Computed values

We ran vdW-DF-cx on the (110) surface of Y3NbRu4 (P4/mmm) (11.6 Å film) and found that its electronic DOS in a window of about ±0.2 eV centered on the Fermi energy is 0.772 states/eV per atom.

We ran TASK on ZrAu2Ga (Fm-3m) (remark: doubtful) and found that its electronic DOS in a window of about ±0.2 eV centered on the Fermi energy is 0.317 states/eV per atom.

We ran PBEsol+SOC on alpha-Po and found that its electronic DOS in a window of about ±0.2 eV centered on the Fermi energy is 0.597 states/eV per atom and its average Fermi velocity is 11.75 10⁵ m/s.

When In4CuPt2 (R-3m, No. 166) is calculated with r2SCAN+SOC, the electronic DOS in a window of about ±0.2 eV centered on the Fermi energy is 0.422 states/eV per atom.

We ran PBEsol on a Zr2Sc6O(100) slab (C2/m, No. 12) (17.4 Å thin film) and found that its electronic DOS in a window of about ±0.2 eV centered on the Fermi energy is 1.209 states/eV per atom.

When a BiIn(11-20) slab (P-6m2, No. 187) (8.6 Å thin film) is calculated with AM05 (remark: doubtful), the electronic DOS in a window of about ±0.2 eV centered on the Fermi energy is 0.523 states/eV per atom.

We ran r²SCAN on the (010) surface of RuIrCo3 (Imm2) (7.1 Å film) and found that its electronic DOS in a window of about ±0.2 eV centered on the Fermi energy is 1.093 states/eV per atom, its degree of spin polarisation around EF is -18.80 % and its largest local magnetic moment (spin contribution) is 2.019 μ_B.

We ran HISS on Al3Ni2Pd (P4/mmm, No. 123) and found that its electronic DOS in a window of about ±0.2 eV centered on the Fermi energy is 0.264 states/eV per atom.

When a Cr3W(110) slab (Fm-3m, No. 225) (10.3 Å thin film) is calculated with r²SCAN, the electronic DOS in a window of about ±0.2 eV centered on the Fermi energy is 0.825 states/eV per atom.

When In6Cu3Co (P3m1, No. 156) is calculated with r2SCAN+rVV10, the electronic DOS in a window of about ±0.2 eV centered on the Fermi energy is 0.308 states/eV per atom.

When an AuIrTi(100) slab (C2/m, No. 12) (13.1 Å thin film) is calculated with r2SCAN+SOC, the electronic DOS in a window of about ±0.2 eV centered on the Fermi energy is 0.756 states/eV per atom.

When the (10-10) surface of Mg3Pt2PdGa3 (P-62m) (6.0 Å film) is calculated with HSEsol (remark: doubtful), the electronic DOS in a window of about ±0.2 eV centered on the Fermi energy is 0.483 states/eV per atom.